Computed values

We ran r2SCAN+rVV10 on the etch step *OH + *OH → *O + H2O(g) (H2O forming from OH and a neighbouring OH; once the site has reacted with 2 HCl) on pristine (001) facet of monoclinic-phase ZrO2 (in-plane cell area of 1.07 nm²) (remark: the initial surface may have a lower form; the surface is metastable, as it has a lower form) and found that its calculated gap of the thin slab with its surface states (before the step) is 3.98 eV.

We ran HSE06 on Ba on Y's site in rhombohedral YOF in R-3m (remark: the host's gap may be too narrow; not checked against measurements) and found that its transition level above valence band (+3/+2) is 0.32 eV, its transition level below conduction band (+3/+2) is 6.32 eV, its transition level above valence band (+2/+1) is 0.70 eV, its transition level below conduction band (+2/+1) is 5.94 eV, its transition level above valence band (+1/-1) is 1.43 eV and its transition level below conduction band (+1/-1) is 5.21 eV.

When a Zn atom (bonded to 4 O; 3.12 Å from the defect) at interstitial H (charge +1; as a hydroxyl; nearest metals In at 2.6 Å, In at 2.7 Å, In at 2.8 Å, In at 2.9 Å and Ga at 3.1 Å) in a-In–Ga–Zn–O with cation ratio In:Ga:Zn = 4:2:3 is calculated with LAK on r2SCAN geometries (remark: such values missed their lab check; a learned potential made the glass), the quadrupole coupling C_Q of ⁶⁷Zn is 28.0 MHz.

We ran rev-vdW-DF2 on the reaction AlH(CH3)2* → AlH(CH3)* + CH3* on the Al/Ni termination of NiAl(110) precovered by CH3 at 5.3 per nm² (A = 0.94 nm²) (remark: this method puts whole depositions too far uphill) and found that its reaction energy (each species adsorbed separately) is 0.32 eV.

When the reaction Cu(dmae)* + Cl* → Cu vacancy + CuCl(dmae)(g) (dmae = 2-dimethylaminoethoxide) at a top Cu atom (originally bonded to 4 Cl) on CuCl2(001) (cell area 1.67 nm²) is calculated with rev-vdW-DF2//r2SCAN+rVV10 (remark: not checked against measurements; a lower magnetic state may exist; its electronic state is in doubt), the desorption energy of the etch product is 2.55 eV.

We ran B3LYP-D4/C-PCM on the third transition state in the aqueous cleavage of the Hf-O bond of Hf(OSiH3)2(OH)-OSiH3 (a cluster model of a silicate of Hf) by HCl (3 further explicit waters, etchant at 1 mol/L, its parts already together, a path on which the metal first binds the new group; at this point: Hf-O breaks) and found that its Hf-O distance (bond to the leaving group) is 2.757 Å and its magnitude of the imaginary frequency is 101 cm-1.

We ran ωB97X-D3(BJ) on the gas-phase oxidative-addition TS for RuCl2(CO)2 + H2O → RuH(OH)Cl2(CO)2 (reaction path with 2S+1 = 1) and found that its magnitude of the imaginary frequency is 945 cm-1 and its total Hirshfeld charge on the first reactant's atoms is 0.08 e.

When Y on the La site (Y_La) in A-type La2O3 (charge -1, spin 1/2, about Cs symmetry, nucleus: La with 7 O at 2.31 to 2.76 Å, 3.95 Å from the atom with the most spin, mean of 2 alike) is calculated with r2SCAN on HSE06 geometries (remark: hardly checked against measurements for such a metal; the defect's images may have set the spin's place; the orbital term is left out, and may be large; the isotropic part lacks core polarization), the isotropic ¹³⁹La hyperfine coupling a is 13.8 MHz and the axial ¹³⁹La hyperfine coupling b (A∥ = a + 2b) is 0.24 MHz.